First-principles data

Calculations on Hf3C2 [Fddd] with DFT (r2SCAN) yield a real permittivity ε′ at 633 nm of 2.9 and an ε2 at 633 nm of 16.
Calculations on Ti4MnPd15 [P4/mmm] with DFT (r2SCAN) yield a magnetic moment at the Mn site of 4.24 Bohr magnetons.
Calculations on V3Ru4Ge [R-3m] with DFT (r2SCAN) yield a ⟨V_Bader⟩(V) of 9.2 Å^3, a ⟨V_Bader⟩(Ru) of 16.7 Å^3 and a ⟨V_Bader⟩(Ge) of 12.5 Å^3.
With r2SCAN+rVV10, we obtain for ordered Ba0.5Ca0.5S [R-3m] an effective mass of electrons of 0.44 m_0.